{"compound": "Zr₂SiC", "space_group": "P6₃/mmc", "method": "r2SCAN meta-GGA", "mass density [g/cm3]": 5.70, "ΔE vs. competing phases [meV per atom]": 155, "cohesive energy per atom [eV atom⁻¹]": 6.75, "N(EF) [per eV per atom]": 0.37}
{"compound": "strontium calcium magnesium nitride (Sr₂Ca₂Mg₇N₈)", "space_group": "P3m1", "method": "r2SCAN meta-GGA", "mass density [g/cm3]": 3.48, "ΔE vs. competing phases [meV per atom]": 72, "cohesive energy per atom [eV atom⁻¹]": 3.89}
{"compound": "lanthanum tantalum oxide (LaTaO₄)", "space_group": "I4₁/amd", "method": "DFT (PBE)", "mass density [g/cm3]": 6.31, "ΔE vs. competing phases [meV per atom]": 54, "cohesive energy per atom [eV atom⁻¹]": 7.33}
{"compound": "La2MnAs2S", "space_group": "Pmmn", "method": "r2SCAN meta-GGA", "mass density [g/cm3]": 5.48, "cohesive energy per atom [eV atom⁻¹]": 4.91, "N(EF) [per eV per atom]": 0.02}
{"compound": "Li₂SmTl₄ intermetallic", "space_group": "Pmma", "method": "r2SCAN meta-GGA", "mass density [g/cm3]": 9.77, "N(EF) [per eV per atom]": 0.429}
{"compound": "calcium manganese oxide (CaMn₄O₈)", "space_group": "Cm", "method": "r2SCAN meta-GGA", "mass density [g/cm3]": 4.55, "ΔE vs. competing phases [meV per atom]": 10, "cohesive energy per atom [eV atom⁻¹]": 5.18}
{"compound": "LiPrPb₆ intermetallic", "space_group": "Fm3̄m", "method": "r2SCAN meta-GGA", "mass density [g/cm3]": 9.92, "ΔE vs. competing phases [meV per atom]": 14, "N(EF) [per eV per atom]": 0.43}
{"compound": "cobalt fluoride (Co₃F₄)", "space_group": "Fd3̄m", "method": "r²SCAN+U", "mass density [g/cm3]": 4.78, "ΔE vs. competing phases [meV per atom]": 504, "N(EF) [per eV per atom]": 0.38}
{"compound": "cesium gold telluride (Cs₃AuTe)", "space_group": "P4/nmm", "method": "DFT (PBE)", "mass density [g/cm3]": 4.48, "ΔE vs. competing phases [meV per atom]": 9, "cohesive energy per atom [eV atom⁻¹]": 2.27}
{"compound": "cubic Rb₃Bi", "method": "r²SCAN+rVV10", "mass density [g/cm3]": 4.38, "ΔE vs. competing phases [meV per atom]": -97, "cohesive energy per atom [eV atom⁻¹]": 1.73, "measured": "density = 4.27 g/cm³ (cubic, X-ray density)"}
{"compound": "thallium beryllium fluoride (TlBeF₃)", "space_group": "Pm3̄m", "method": "DFT (PBE)", "mass density [g/cm3]": 7.53, "ΔE vs. competing phases [meV per atom]": 496, "cohesive energy per atom [eV atom⁻¹]": 4.04}
{"compound": "rock-salt ThS", "method": "DFT (PBE)", "mass density [g/cm3]": 9.39, "ΔE vs. competing phases [meV per atom]": -213, "cohesive energy per atom [eV atom⁻¹]": 6.53, "N(EF) [per eV per atom]": 0.68, "measured": "density = 9.56 g/cm³ (cubic), cohesive energy = 6.55 eV per atom (heat of atomization)"}